First-principles data

r2SCAN+rVV10 run on triclinic C16H14N2O3S in P-1 finished: energy separation between the two highest valence bands = 0.14 eV
r²SCAN run on LiAl5S8 in F-43m finished: energy separation between the two highest valence bands = 0.00 eV